First-principles data

compound; space group; case; theory; remark; result
clean Pt(111) surface; -; etch step CF4(g) → CF3 (on 1 Pt) + F (on 1 Pt) (CF4 breaking its C-F bond), 1.07 nm² cell; r²SCAN+rVV10; its electronic state is in doubt; "ΔE_ZPE for the barrier measured from the adsorbed state -0.09 eV; ZPE(TS) − ZPE(separated reactants) -0.09 eV; ZPE correction to E_ads before reaction 0.01 eV; ΔZPE of reaction (separated reactants → product) -0.04 eV"
HfO2/SiO2 on Si0.5Ge0.5(001) strained to Si; -; "O atom (bonded to 2 Si at 1.60 Å with an angle of 158°; 4.2 Å from the defect's centre; 3.0 Å into the amorphous SiO2 from the SiO2/HfO2 interface nearest the channel's upper face) at a Si dangling bond (backed by two Si and one Ge) with added F (charge 0; 0.2 Å into the amorphous SiO2 from the Si0.5Ge0.5/SiO2 interface at the channel's upper face) in a stack"; HSE06 ΔSCF; "atoms' shifts narrowly missed their lab check; one small model of the interface; the alloy is an ordered stand-in"; defect-induced shift in the O 1s binding energy of the same atom -0.05 eV
Cl elimination from adsorbed IrCl3 to adsorbed IrCl2 on Si-terminated IrSi(011) (lattice axes b < a < c) carrying 12.7 H/nm²; -; 1.57 nm² cell; harmonic transition-state theory on optB88-vdW//rev-vdW-DF2; "the same calculation in rev-vdW-DF2 missed its lab check on clean surfaces' barriers; it may split as it lands; the barrier may be too high, as the path starts above the reactants' lowest state; no saddle, and the path may rise further; may be too fast, as any rise to the separated fragments isn't counted"; "log10 of the forward rate constant in s⁻¹ at 200 °C 3.1; log10 of the forward rate constant in s⁻¹ at 300 °C 4.9; log10 of the forward rate constant in s⁻¹ at 400 °C 6.1"
amorphous phase of In-Ga-Zn-O with 3:1:1 cation stoichiometry; -; "H atom (neighbours Ga at 1.59 Å (which has 3 O), In at 2.32 Å (5 O); nearest O at 2.34 and 2.69 Å) at an O vacancy holding one H (charge +1; as H on metal; the missing O was bonded to 2 In, 1 Ga and 1 Zn; nearest metals Ga at 1.8 Å, Zn at 2.3 Å, In at 2.6 Å, In at 2.9 Å and In at 3.1 Å)"; DFT-r2SCAN; "such values missed their lab check, which had only other elements; a learned potential made the glass"; "²H C_Q 0.059 MHz; asymmetry parameter η of the electric field gradient tensor 0.23"
AlGaSb2; P-4m2, No. 115; Ti interstitial, an ordered alloy; r²SCAN+rVV10 with HSE06 band edges; "a lower state may be missing; a further charge may be stable"; lowest value of q among the stable charge states 0.00 e
ZrC; Fm-3m, No. 225; Mg diffusion by exchange with a vacancy, on Zr's site, paired with a vacancy of Zr; RPBE on r²SCAN geometries; "not checked against measurements; a lower path may be missing; activation energies built on it missed their lab check"; "Em (3D) 5.61 eV; E_saddle,max (solute hops) − E_min (solute–vacancy pair) 3.47 eV"
alpha-Al2O3; R-3c, No. 167; H–Zn defect pair (H(i)–Zn(Al)), net spin 1 μB at charge +1 and 0 μB at charge 0; HISS; this method missed its lab check; "transition level ε(+1/0) measured from the VBM 1.05 eV; transition level ε(+1/0) measured down from the CBM 8.39 eV"
unpassivated Si(100) reconstructed into asymmetric dimers with p(2×2) periodicity; -; "band of the Hf-Cl stretch of Cl bonded to Hf (mixed with the motion of the slab's own bonds; the lower in wavenumber of 2 such; 2 modes per cell) at the reacting site before the step HfCl3* → HfCl2* + Cl* (earlier: HfCl4 dissociates at its bond to Cl), 1.2 nm² cell"; r²SCAN+rVV10; "not checked against measurements; less sure, as it couples to atoms that were held"; infrared intensity per cell for polarization perpendicular to the surface 3.1 km/mol
amorphous InGaO_x (In/Ga = 1/5); -; "O atom (bonded to 1 In and 2 Ga; 3.03 Å from the defect) at an O vacancy (charge 0; the missing O was bonded to 1 In and 2 Ga; nearest metals In at 1.4 Å, Ga at 1.5 Å, Ga at 2.5 Å, In at 3.4 Å and Ga at 3.6 Å)"; HSE06 on r²SCAN geometries; "such values missed their lab check; a learned potential made the glass"; ¹⁷O quadrupolar coupling constant C_Q 6.19 MHz
hydroxylated MgO(111) surface with 13.1 bridging OH groups per nm²; -; "C atom (in C5H5MgO3; bonded to H, O and 2 C; one of 2 alike) of the adsorbed product of the step O-Mg(C5H5)* + O3 → O-Mg(C5H5O3)* (earlier: MgCp2 binds at O-H and loses Cp as CpH), coverage 1.09 per nm²"; r²SCAN ΔSCF on r²SCAN+rVV10 geometries; "its lab check passed, but had no case like this; the product may have lower forms"; C 1s binding energy (referenced to the vacuum level of the adsorbate-free surface, calibrated to one measured line) 289.33 eV
an extra Zn atom in amorphous Ga2O3; -; charge +2, mean over cells; HSE06 on r²SCAN geometries; "not checked against measurements; a learned potential made the glass"; Em for migration 10 Å away from the lowest-energy site 2.79 eV
H2O2 oxidation of the Si–H bond in Si(OSiH3)(SiH3)2-H in water in the presence of NH3 (cluster model of native oxide on Si); -; 3 further explicit waters, etchant at 1 mol/L, its parts already together, multistep oxidation; LC-ωPBE-D3(BJ)/SMD//B3LYP-D4; this method missed its lab check; "Gibbs energy change ΔG for forming the prereaction complex from the separated reactants at 25 °C 28.0 kJ mol⁻¹; ΔG‡(TS1) vs. separated reactants (Si–O formation + H transfer, 25 °C) 34.8 kJ mol⁻¹; Gibbs energy of the addition intermediate at 25 °C measured from the isolated reactants 32.0 kJ mol⁻¹; ΔG(25 °C) for separated reactants → TS2 (Si–H and O–O cleavage with H–O formation and H transfer) 102.2 kJ mol⁻¹; free energy of the product complex with respect to the isolated reactants at 25 °C -419.9 kJ mol⁻¹"
cyclo-C(CH2CH3)(SiI2)CHCHCHCH adsorption structure on CoSi2(110) with Co/Si surface termination; -; -; RPBE//rev-vdW-DF2; "the same calculation in rev-vdW-DF2 missed its lab check; some starts fell apart, so it may be short-lived"; formation energy (gas-phase reference states: CH4, SiH4, HI, H2) 6.80 eV
net reaction Ti(C6H6)2 (gas) + 9 AlH(CH3)2 (gas) ⟶ Al3Ti (solid) + 6 Al(CH3)3 (gas) + 2 C6H6 (gas) + 9/2 H2 (gas); -; -; optB88-vdW//rev-vdW-DF2; this method missed its lab check, putting depositions too far uphill; "reaction energy (electronic) -5.13 eV; free energy of reaction, ΔGr, at 200 °C and a partial pressure of 1 bar for each gas -5.46 eV; free energy of reaction, ΔGr, at 300 °C and a partial pressure of 1 bar for each gas -5.58 eV; free energy of reaction, ΔGr, at 400 °C and a partial pressure of 1 bar for each gas -5.69 eV"
amorphous InGaZnO4; -; reaction In-O + NH3 → In-NH2 + H-O of one molecule with one In-O bond, at one 2.12 Å bond picked for a low transition state, with the attacked In bonded to 6 O, and the leaving O to 1 Zn and 2 In at angles of 116° and 138° to the bond; r²SCAN+rVV10; "barely checked against measurements; a learned potential made the glass; other bonds change too; probably about 0.2 eV too low, to judge by coupled cluster on molecules; the search is unsure in glasses with a metal"; saddle-point energy (isolated molecule + pristine glass taken as zero) 0.68 eV
B4 ZnO; -; S–N defect pair (S(O)–N(O)), charge -1, C1 symmetry; RPBE at r²SCAN's lattice; -; average N–Zn bond length over 4 bonds to the defect N 1.901 Å
wurtzite ZnO doped with Al (12.5% of cation sites), charge-compensated by cation vacancies (6.25% of cation sites); -; stress-free, one quasi-random Zn39Al6O48 cell, uniform polarization reversal through the layered hexagonal structure; DFT (LDA); "the same calculation in r2SCAN+rVV10 missed its lab check; real films switch at far lower fields"; "Ec,int from the path's maximum slope, forward direction 15.1 MV/cm; homogeneous-switching coercive field from the path's steepest slope, backward 13.7 MV/cm"
amorphous InZnO_x (In/Zn = 2/1); -; "Zn atom (bonded to 4 O; 2.42 Å from the defect) at interstitial H (charge +1; as a hydroxyl; nearest metals Zn at 2.3 Å, Zn at 2.4 Å, In at 2.7 Å, Zn at 2.9 Å and In at 2.9 Å)"; LAK on r²SCAN geometries; "such values missed their lab check; a learned potential made the glass"; ⁶⁷Zn quadrupolar coupling constant C_Q 32.5 MHz
third transition state in the aqueous cleavage of the Ge-Ge bond of Ge(OGeH3)(GeH3)2-GeH3 (a cluster model of germanium under its native oxide) by water; -; "3 further explicit waters, in pure water, associative path; at this point: H transfer"; ωB97M-V/SMD//B3LYP-D4; -; "IAO charge on the central Ge atom 0.90 e; leaving Ge atom charge (IAO) -0.18 e"
HCOOH adsorbed on the Rh(100) surface; -; -; rev-vdW-DF2; this method missed its lab check on binding energies; "free energy of adsorption with harmonic vibrational contributions at 200 °C and 10 Pa 0.38 eV; free energy of adsorption with harmonic vibrational contributions at 300 °C and 10 Pa 0.62 eV; free energy of adsorption with harmonic vibrational contributions at 400 °C and 10 Pa 0.86 eV"
originally bare monoclinic HfO2(-111) to which HBr has been added at 0.8 per nm²; -; recoil ejection of OH from the surface, kick along the outward normal to the group OH as a whole, which has 2 O-Hf bonds to the surface and whose O lies 1.11 Å below the highest atom, 1.31 nm² cell at 0 K, one trajectory after a recoil of 7.527 eV; r²SCAN molecular dynamics; -; max. displacement in the slab as the OH group gets clear 0.18 Å
outward diffusive transport of O at the mixed Al–Ni termination of NiAl(110); -; the most weakly bound atom of an adsorbed layer of 5.7 O atoms/nm² (4 per cell), with the others left on the surface, from its most stable site up to 2.15 Å deep to that on the surface; r²SCAN+rVV10 on rescaled rev-vdW-DF2 geometries; "not checked against measurements; the saddle leads to a state with another adatom moved; not the effective barrier, as the route passes a lower minimum that would trap the atom"; saddle-point energy relative to the initial site, ZPE not included 0.47 eV
RuO2(110)-supported Pt_6 cluster (bare support); -; lowest form found, unreacted with the surface; RPBE; "the same calculation in r2SCAN+rVV10 missed its lab check; the slab's magnetism may be an artefact"; "Eb/n relative to isolated adatoms (positive = attractive) 1.21 eV; ΔE for detaching one adatom to infinite separation on the surface 1.33 eV; energy per atom relative to the bulk metal 1.01 eV; Eb/n relative to isolated gas-phase atoms (positive = bound) 3.81 eV; ΔE of fission into supported clusters of size 4 and 2 1.98 eV; ΔE of fission into supported clusters of size 3 and 3 2.60 eV"
HCHO* → HCO* + H* on Ru(0001) at a DMBD precoverage of 1.3 nm⁻²; -; 1.59 nm² cell, dmbd: 2,3-dimethylbutadiene; harmonic transition-state theory on RPBE//rev-vdW-DF2; -; "log10 of the forward rate constant in s⁻¹ at 200 °C 12.8; log10 of the forward rate constant in s⁻¹ at 300 °C 12.9; log10 of the forward rate constant in s⁻¹ at 400 °C 13.0"